Crystal  Symmetry  System  Functional  Remark  Result
monoclinic hafnium oxide  P2_1/c, #14  nearest-neighbor N_i–Nb_Hf pair, charge 0, on the O site with 3 Hf at 2.04 to 2.14 Å, atom: Nb with 7 O at 1.98 to 2.31 Å and 1 N at 2.02 Å, part of the defect  HSE06 ΔSCF on r2SCAN geometries  such values missed their lab check, which had only other elements  core-level Nb 3d binding-energy shift (relative to Nb on Hf's site at charge +1) -0.93 eV
molybdenite (molybdenum disulfide)  P6_3/mmc, #194  nearest-neighbor Nb_Mo–Cl_S pair, 2H polytype, at the measured lattice, charge 0, atom: Nb with 5 S at 2.43 to 2.44 Å and 1 Cl at 2.50 Å, part of the defect  PBEsol ΔSCF on r2SCAN geometries  such values missed their lab check, which had only other elements  core-level Nb 3d binding-energy shift (relative to Nb on Mo's site at charge -1) 0.63 eV
m-zirconia  -  nearest-neighbor H_i–Nb_Zr pair, charge 0, atom: Nb with 1 H at 1.71 Å and 7 O at 1.96 to 2.31 Å, part of the defect  PBEsol ΔSCF on r2SCAN geometries  such values missed their lab check, which had only other elements  core-level Nb 3d binding-energy shift (relative to Nb on Zr's site at charge +1) -1.10 eV